Simulation summary

With PBE, we obtain for Al3NPAs (P3m1, trigonal) (+2% isotropic strain within the (0001) plane) an energy relative to the unstrained cell of 7.686 meV/atom and a mean in-plane stress, positive in tension of 3.385 GPa. With PBE, we obtain for MnFeNi6 (P4/mmm, tetragonal) (-0.75% isotropic strain within the (001) plane) a net magnetic moment of 1.23 μB/atom. With PBE+U, we obtain for CsTlCrO3 (Cmcm, orthorhombic) a lattice constant a of 5.925 Å, a lattice constant b of 15.25 Å and a lattice constant c of 5.484 Å. Calculations on Hf4Nb (P-3m1, trigonal) (at p = 1.5 GPa) with AM05 yield a density of states within about 0.2 eV of the Fermi level of 0.895 states/eV per atom. With PET-MAD-S 1.6 (machine-learned potential), we obtain for AgCuPdIn (F-43m, cubic) a lowest optical phonon at the zone centre (negative if imaginary) of 116.0 cm⁻¹. Calculations on Ge2SiC (P-6m2, hexagonal) with rev-vdW-DF2 yield a formation energy of 1.22 eV/atom. With r2SCAN, we obtain for MnZn (Pm-3m, cubic) a net magnetic moment of 1.91 μB/atom. Calculations on ordered ScIn0.5Ga0.5O3 (R3, rhombohedral) (-1.5% isotropic strain within the (0001) plane) with LDA yield a computed band gap of 3.85 eV.